Calculated properties

r2SCAN with semicore states gives an In atom (bonded to 5 O at 2.06 to 2.20 Å) in non-crystalline In-Ga oxide of metal composition In:Ga = 1:1 (quenched structure 7, no defects) (remark: such values missed their lab check, which had only other elements; a learned potential made the glass) a quadrupole coupling constant C_Q of ¹¹⁵In of 287 MHz.

HSE06 on r2SCAN geometries predicts that an In atom (bonded to 6 O; 3.67 Å from the defect) at an O vacancy holding one H (charge +1; as H on metal; the missing O was bonded to 1 In and 3 Zn; nearest metals Zn at 1.7 Å, In at 1.9 Å, Zn at 2.2 Å, Zn at 2.7 Å and In at 3.3 Å) in non-crystalline In-Zn oxide of metal composition In:Zn = 1:2 (remark: such values missed their lab check, which had only other elements; a learned potential made the glass; the sign means little, as η is near 1) has a quadrupole coupling constant C_Q of ¹¹⁵In of -110 MHz.

r2SCAN with semicore states predicts that an In atom (bonded to 5 O at 2.03 to 2.21 Å) in In2O3 (amorphous) (quenched structure 7, no defects) (remark: such values missed their lab check, which had only other elements; a learned potential made the glass) has a quadrupole coupling constant C_Q of ¹¹⁵In of -196 MHz.

HSE06 on r2SCAN geometries gives an In atom (with a share of the trapped electrons; neighbours O at 2.20, 2.22, 2.23 and 2.40 Å; nearest metal In at 2.94 Å; 3.37 Å from the defect) at interstitial H (charge -1; as a hydroxyl; nearest metals In at 2.4 Å, In at 2.7 Å, In at 2.7 Å, In at 3.3 Å and In at 3.4 Å) in non-crystalline In-Zn oxide of metal composition In:Zn = 2:1 (remark: such values missed their lab check, which had only other elements; a learned potential made the glass; it may ionize in a larger cell; metals trap two of the electrons, and in HSE06 such forms are almost never as stable as charge +1) a quadrupole coupling constant C_Q of ¹¹⁵In of 231 MHz and an electric field gradient asymmetry parameter of 0.43.

LAK on r2SCAN geometries predicts that an In atom (bonded to 6 O at 2.09 to 2.35 Å) in non-crystalline In-Zn oxide of metal composition In:Zn = 5:1 (quenched structure 7, no defects) (remark: such values missed their lab check, which had only other elements; a learned potential made the glass) has a quadrupole coupling constant C_Q of ¹¹⁵In of -164 MHz.

LAK on r2SCAN geometries gives an In atom (bonded to 5 O at 2.07 to 2.21 Å) in non-crystalline In-Ga oxide of metal composition In:Ga = 3:1 (quenched structure 8, no defects) (remark: such values missed their lab check, which had only other elements; a learned potential made the glass) a quadrupole coupling constant C_Q of ¹¹⁵In of 214 MHz.

LAK on r2SCAN geometries gives an In atom (bonded to 6 O; 3.49 Å from the defect) at interstitial H (charge -1; as H on metal; nearest metals Ga at 1.8 Å, In at 1.9 Å, Ga at 2.6 Å, In at 2.8 Å and Zn at 3.5 Å) in amorphous InGaZnO4 (cooled at 3 K/ps) (remark: such values missed their lab check, which had only other elements; a learned potential made the glass; usually not the lowest form at this charge; includes a lasting rearrangement of the glass; the sign means little, as η is near 1) a quadrupole coupling constant C_Q of ¹¹⁵In of 93 MHz.

HSE06 on r2SCAN geometries predicts that an In atom (bonded to 5 O; 3.32 Å from the defect) at an O vacancy holding one H (charge -1; as H on metal; the missing O was bonded to 1 In and 3 Zn; nearest metals Zn at 2.2 Å, Zn at 2.2 Å, Zn at 2.2 Å, In at 2.3 Å and Zn at 2.7 Å) in non-crystalline In-Zn oxide of metal composition In:Zn = 1:1 (remark: such values missed their lab check, which had only other elements; a learned potential made the glass; it may ionize in a larger cell; metals trap two of the electrons, and in HSE06 such forms are almost never as stable as charge +1; the sign means little, as η is near 1) has a quadrupole coupling constant C_Q of ¹¹⁵In of -128 MHz.

DFT (r2SCAN) predicts that an In atom (bonded to 6 O; 3.64 Å from the defect) at an O vacancy with one H 4.3 Å away (charge -1; as H on metal; the missing O was bonded to 2 In and 2 Zn; the metals nearest to the vacant site are In at 1.7 Å, Zn at 1.9 Å, Zn at 2.0 Å, Zn at 2.6 Å and Zn at 3.3 Å) in amorphous In-Ga-Zn oxide (In:Ga:Zn = 1:1:2) (remark: such values missed their lab check, which had only other elements; a learned potential made the glass; it may ionize in a larger cell; metals trap two of the electrons, and in HSE06 such forms are almost never as stable as charge +1; includes a lasting rearrangement of the glass) has a quadrupole coupling constant C_Q of ¹¹⁵In of 139 MHz and an electric field gradient asymmetry parameter of 0.63.

LAK on r2SCAN geometries gives an In atom (neighbours O at 2.03, 2.07, 2.08 and 2.11 Å; nearest metal Ga at 3.32 Å; 2.54 Å from the defect) at interstitial H (charge +1; as a hydroxyl; nearest metals In at 2.5 Å, In at 2.5 Å, In at 2.7 Å, Zn at 3.0 Å and In at 3.3 Å) in amorphous In-Ga-Zn-O (In:Ga:Zn = 2:1:2) (remark: such values missed their lab check, which had only other elements; a learned potential made the glass) a quadrupole coupling constant C_Q of ¹¹⁵In of 219 MHz and an electric field gradient asymmetry parameter of 0.37.

HSE06 on r2SCAN geometries gives an In atom (bonded to 5 O; to 6 O without the defect; 3.95 Å from the defect) at an O vacancy holding one H (charge +1; as H on metal; the missing O was bonded to 4 In; nearest metals In at 2.2 Å, In at 2.2 Å, In at 2.5 Å, In at 2.6 Å and Ga at 3.6 Å) in non-crystalline In-Ga oxide of metal composition In:Ga = 2:1 (remark: such values missed their lab check, which had only other elements; a learned potential made the glass) a quadrupole coupling constant C_Q of ¹¹⁵In of -183 MHz.

LAK on r2SCAN geometries predicts that an In atom (bonded to 6 O at 2.09 to 2.58 Å) in amorphous In-Ga oxide (In:Ga = 1:2) (defect-free, quenched sample 4) (remark: such values missed their lab check, which had only other elements; a learned potential made the glass) has a quadrupole coupling constant C_Q of ¹¹⁵In of 294 MHz.

LAK on r2SCAN geometries predicts that an In atom (bonded to 5 O; 2.92 Å from the defect) at interstitial H (charge -1; as H on metal; nearest metals Zn at 1.6 Å, Zn at 1.7 Å, In at 2.9 Å, In at 2.9 Å and Zn at 3.0 Å) in amorphous In-Ga-Zn-O (In:Ga:Zn = 1:1:4) (remark: such values missed their lab check, which had only other elements; a learned potential made the glass; usually not the lowest form at this charge) has a quadrupole coupling constant C_Q of ¹¹⁵In of -256 MHz.

HSE06 on r2SCAN geometries gives an In atom (bonded to 6 O; to 5 O without the defect; 3.65 Å from the defect) at an O vacancy holding two H (charge 0; as two H on metals; the missing O was bonded to 1 In and 2 Ga; nearest metals Ga at 1.8 Å, In at 2.2 Å, Ga at 2.4 Å, Ga at 3.4 Å and Ga at 3.8 Å) in amorphous In-Ga-Zn-O (In:Ga:Zn = 2:3:1) (remark: such values missed their lab check, which had only other elements; a learned potential made the glass) a quadrupole coupling constant C_Q of ¹¹⁵In of -340 MHz.

DFT (r2SCAN) gives an In atom (bonded to 4 O; to 5 O without the defect; 2.57 Å from the defect) at an O vacancy holding one H (charge +1; as H on metal; the missing O was bonded to 4 In; nearest metals In at 2.1 Å, In at 2.2 Å, In at 2.6 Å, In at 2.6 Å and In at 3.7 Å) in amorphous In-Ga-Zn oxide (In:Ga:Zn = 3:1:1) (remark: such values missed their lab check, which had only other elements; a learned potential made the glass) a quadrupole coupling constant C_Q of ¹¹⁵In of 278 MHz and an electric field gradient asymmetry parameter of 0.78.

LAK on r2SCAN geometries gives an In atom (bonded to 5 O; 3.43 Å from the defect) at an O vacancy holding two H (charge +2; as one H on metal and a hydroxyl; the missing O was bonded to 3 In and 1 Ga; nearest metals Ga at 1.8 Å, In at 2.2 Å, In at 2.5 Å, In at 2.8 Å and In at 3.6 Å) in amorphous In-Ga-Zn oxide (In:Ga:Zn = 10:1:1) (remark: such values missed their lab check, which had only other elements; a learned potential made the glass; includes a lasting rearrangement of the glass; the sign means little, as η is near 1) a quadrupole coupling constant C_Q of ¹¹⁵In of 164 MHz.

LAK on r2SCAN geometries gives an In atom (bonded to 5 O; 2.45 Å from the defect) at an O vacancy (charge 0; the missing O was bonded to 4 In; nearest metals In at 1.8 Å, In at 2.0 Å, In at 2.4 Å, In at 2.7 Å and In at 3.6 Å) in amorphous In-Ga-Zn oxide (In:Ga:Zn = 4:1:1) (remark: such values missed their lab check, which had only other elements; a learned potential made the glass; it may ionize in a larger cell; the sign means little, as η is near 1) a quadrupole coupling constant C_Q of ¹¹⁵In of -245 MHz.

LAK on r2SCAN geometries predicts that an In atom (neighbours O at 2.12, 2.14, 2.18, 2.19, 2.44 and 2.59 Å; nearest metal Zn at 3.31 Å; 2.68 Å from the defect) at interstitial H (charge +1; as a hydroxyl; nearest metals In at 2.6 Å, In at 2.6 Å, In at 2.7 Å, In at 2.7 Å and In at 2.8 Å) in amorphous In-Ga-Zn-O (In:Ga:Zn = 5:1:3) (remark: such values missed their lab check, which had only other elements; a learned potential made the glass) has a quadrupole coupling constant C_Q of ¹¹⁵In of -188 MHz and an electric field gradient asymmetry parameter of 0.43.

HSE06 on r2SCAN geometries gives an In atom (neighbours O at 2.05, 2.07, 2.14, 2.16 and 2.28 Å; nearest metal Ga at 2.85 Å; 2.43 Å from the defect) at an O vacancy (charge +2; the missing O was bonded to 4 In; nearest metals In at 2.4 Å, In at 2.4 Å, In at 2.6 Å, In at 2.7 Å and Ga at 3.3 Å) in amorphous In-Ga-Zn-O (In:Ga:Zn = 3:2:1) (remark: such values missed their lab check, which had only other elements; a learned potential made the glass; includes a lasting rearrangement of the glass) a quadrupole coupling constant C_Q of ¹¹⁵In of 274 MHz and an electric field gradient asymmetry parameter of 0.74.

HSE06 on r2SCAN geometries predicts that an In atom (neighbours O at 2.11, 2.16, 2.18, 2.18 and 2.37 Å; H at 1.83 Å; nearest metal Zn at 3.09 Å; 1.83 Å from the defect) at interstitial H (charge -1; as H on metal; nearest metals In at 1.8 Å, Ga at 2.2 Å, Zn at 2.6 Å, Zn at 2.7 Å and Ga at 2.9 Å) in amorphous In-Ga-Zn-O (In:Ga:Zn = 5:1:6) (remark: such values missed their lab check, which had only other elements; a learned potential made the glass; usually not the lowest form at this charge; the sign means little, as η is near 1) has a quadrupole coupling constant C_Q of ¹¹⁵In of -229 MHz and an electric field gradient asymmetry parameter of 0.91.

LAK on r2SCAN geometries gives an In atom (bonded to 6 O at 2.11 to 2.24 Å) in amorphous In-Ga-Zn-O (In:Ga:Zn = 2:1:3) (quenched structure 3, no defects) (remark: such values missed their lab check, which had only other elements; a learned potential made the glass) a quadrupole coupling constant C_Q of ¹¹⁵In of -171 MHz.

DFT (r2SCAN) gives an In atom (with a share of the trapped electrons; neighbours O at 2.28, 2.30, 2.31 and 2.40 Å; nearest metal Ga at 2.81 Å; 3.18 Å from the defect) at interstitial H (charge -1; as a hydroxyl; nearest metals Zn at 2.7 Å, Ga at 2.7 Å, Ga at 2.9 Å, In at 2.9 Å and Ga at 3.2 Å) in amorphous In-Ga-Zn-O (In:Ga:Zn = 1:3:2) (remark: such values missed their lab check, which had only other elements; a learned potential made the glass; metals trap two of the electrons, and in HSE06 such forms are almost never as stable as charge +1) a quadrupole coupling constant C_Q of ¹¹⁵In of -161 MHz and an electric field gradient asymmetry parameter of 0.21.